Simulation summary

| crystal | case | functional | remark | result |
|---|---|---|---|---|
| W(CH<sub>3</sub>)<sub>2</sub>* + O* → W(CH<sub>2</sub>)(CH<sub>3</sub>)* + OH* step on the (110) surface of W | - | rev-vdW-DF2 | this method missed its lab check | activation barrier with respect to the separately adsorbed reactants 1.35 eV |
| Ti–N bond cleavage in Ti(OH)<sub>3</sub>-NH<sub>2</sub> (a cluster model of the oxidized titanium nitride surface) by F⁻ in aqueous solution | with 3 extra explicit water molecules and 1 M etchant, route where the new group first attaches to the metal | r2SCAN-D4/SMD//B3LYP-D4 | this method missed its lab check; the change with temperature is unreliable; the metal has fewer neighbors than in many solids, so may react far more easily than its film; the metal may hold too few waters; ωB97M-V's barriers on metals are below measured ones | log10 of the pseudo-first-order Eyring rate constant per bond in s⁻¹ at 80 °C and 1 mol/L etchant 9.5 |
| 2×1-reconstructed clean Si(001) surface at +1.5% biaxial in-plane strain | reaction Al (adatom) + Si (top layer) → Al (top layer) + Si (adatom) (incorporation of an adatom), slab model with a 2.44 nm² lateral cell | RPBE//r2SCAN+rVV10 | not checked against measurements; includes a change in the dimers' buckling and spins | incorporation energy (negative if favorable) 0.14 eV |
| 4H-SiC | interstitial C complexed with N at an interstitial site (C<sub>i</sub>–N<sub>i</sub>), 4H polytype, charge 0, spin 1/2, about C1 symmetry, nucleus: C with 4 Si at 1.82 to 1.91 Å, 2.83 Å from the atom with the most spin | HSE06 hybrid DFT | this charge is never the stable one | ¹³C hyperfine A-tensor eigenvalue closest to zero 29.4 MHz; principal ¹³C hyperfine coupling constant of intermediate magnitude 29.9 MHz; A(¹³C) principal value (largest in magnitude) 40.6 MHz; core spin-polarisation contribution to the ¹³C Fermi contact term -3.15 MHz |
| amorphous GaZnO_x (Ga/Zn = 1/2) | Ga atom (bonded to 4 O; 3.83 Å from the defect) at an O vacancy holding two H (charge +2; as one H on metal and a hydroxyl; the missing O was bonded to 2 Ga and 1 Zn; nearest metals Ga at 1.8 Å, Ga at 1.9 Å, Zn at 2.3 Å, Zn at 2.7 Å and Zn at 3.6 Å) | LAK on r2SCAN geometries | such values missed their lab check; a learned potential made the glass | ⁷¹Ga C_Q 9.4 MHz |
| amorphous Si<sub>3</sub>N<sub>4</sub> with 4.3 NH<sub>2</sub> and 4.3 NH per 100 Å² of surface | reaction [C6H5S]* + HfCp(NMe2)3 → NMe2* + [C6H5S]Hf(C5H5)(NMe2)2 (HfCp(NMe2)3 = (cyclopentadienyl)tris(dimethylamido)hafnium) at a full inhibitor layer of benzenethiol (bound by PhSH + NH2* → C6H5S* + NH3; 3.4 per nm²), 1.16 nm² of surface per supercell | HSE06-D3(BJ)//r2SCAN+rVV10 | not checked against measurements; from a constrained structure, not a true saddle; its edge-sharing tetrahedra may be unusually reactive; one patch of a glass that a learned potential made; the slab has a lower form | TS energy relative to separated reactants 5.06 eV; barrier height measured from the adsorbed state 5.84 eV |
| amorphous In-Ga-Zn-O (In:Ga:Zn = 1:3:6) | O atom (bonded to 1 In, 1 Ga and 2 Zn; 3.99 Å from the defect) at interstitial H (charge +1; as a hydroxyl; nearest metals Zn at 2.4 Å, Zn at 2.5 Å, Zn at 2.7 Å, Ga at 2.9 Å and In at 2.9 Å) | HSE06 on r2SCAN geometries | such values missed their lab check; a learned potential made the glass | C_Q(¹⁷O) -3.36 MHz |
| oxygen vacancy in amorphous gallium–zinc oxide (Ga:Zn atomic ratio 5:1) | realization no. 8 of the 174-atom cell | HSE06 + transition-state theory with r2SCAN prefactors | a learned potential made the glass; not checked against measurements | log D (base 10, D in cm²/s) at 100 °C with E<sub>F</sub> pinned at the CBM and trapping in the 0 charge state -31.7; log D (base 10, D in cm²/s) at 200 °C with E<sub>F</sub> pinned at the CBM and trapping in the 0 charge state -25.2; log D (base 10, D in cm²/s) at 300 °C with E<sub>F</sub> pinned at the CBM and trapping in the 0 charge state -21.0; log D (base 10, D in cm²/s) at 400 °C with E<sub>F</sub> pinned at the CBM and trapping in the 0 charge state -18.1 |